Crystal & Space group & Functional & Average band spin splitting at the Fermi energy calculated with r2SCAN [meV] \\
\hline
Y4Ir3Ge & Pmm2 & r²SCAN with spin-orbit coupling & 82 \\